DFT results

HSE06 hybrid DFT run on zinc-blende gallium phosphide (F-43m, No. 216), silicon incorporated on the gallium sublattice adjacent to a missing gallium atom, charge +1, spin 3/2, about Cs symmetry, nucleus: P with 1 Si at 2.26 Å and 2 Ga at 2.40 Å, 3.87 Å from the atom with the most spin (remark: the ground state is unsure; the isotropic part lacks core polarization) finished: A_iso(³¹P) = 178 MHz, ³¹P anisotropic hyperfine coupling constant b (A∥ = a + 2b) = 27.7 MHz